Calculations on the gas-phase ion-pair formation e⁻ + Se(SiMe3)Cl → Se(SiMe3)⁺ + Cl⁻ + e⁻ with B2GP-PLYP-D3(BJ)//ωB97X-D3(BJ) (remark: not checked against measurements) yield a thermochemical threshold Eth(0 K) of 7.45 eV.

With B2GP-PLYP-D3(BJ)//ωB97X-D3(BJ), we obtain for the gas-phase dissociative ionization e⁻ + SrCp → Sr + Cp⁺ + 2 e⁻ (remark: not checked against measurements) a thermochemical threshold Eth(0 K) of 11.24 eV.

Calculations on the gas-phase dissociative ionization e⁻ + FeCpH(CO) → FeCp(CO) + H⁺ + 2 e⁻ with PBE0-D3(BJ)//ωB97X-D3(BJ) (remark: not checked against measurements) yield a thermochemical threshold Eth(0 K) of 15.73 eV.

With PBE0-D3(BJ)//ωB97X-D3(BJ), we obtain for the reaction SiH3OO(g) + e⁻ → SiH3O(g) + O⁻(g) (parent molecule: silylperoxyl radical) (remark: not checked against measurements) a thermochemical threshold Eth(0 K) of 1.30 eV.

Calculations on the gas-phase ion-pair formation e⁻ + Cu(acac)(CO) → Cu(CO)⁺ + acac⁻ + e⁻ (acac: acetylacetonato) with B2GP-PLYP-D3(BJ)//ωB97X-D3(BJ) (remark: not checked against measurements) yield a thermochemical threshold Eth(0 K) of 8.56 eV.

With B2GP-PLYP-D3(BJ)//ωB97X-D3(BJ), we obtain for the gas-phase dissociative ionization e⁻ + GeMeI → GeI⁺ + CH3 + 2 e⁻ (remark: not checked against measurements) a thermochemical threshold Eth(0 K) of 9.72 eV.

With r²SCAN-D4//ωB97X-D3(BJ), we obtain for the gas-phase dissociative ionization e⁻ + MoCp2F → MoCp2 + F⁺ + 2 e⁻ (remark: not checked against measurements) a thermochemical threshold Eth(0 K) of 22.14 eV.

With ωB97M-V//ωB97X-D3(BJ), we obtain for the gas-phase ion-pair formation e⁻ + AlMe2(nBu) → AlMe2⁻ + nBu⁺ (rearranged) + e⁻ (remark: not checked against measurements) a thermochemical threshold Eth(0 K) of 9.48 eV.